Calculated properties

[vdW-DF2] hexagonal B21W5 (#176) (remark: in the model cell's axes, which needn't be the real crystal's): elastic stiffness coefficient c11 = 569 GPa, elastic stiffness coefficient c12 = 96.4 GPa, elastic stiffness coefficient c13 = 130 GPa, elastic stiffness coefficient c33 = 474 GPa, elastic stiffness coefficient c44 = 233 GPa, elastic stiffness coefficient c66 = 236 GPa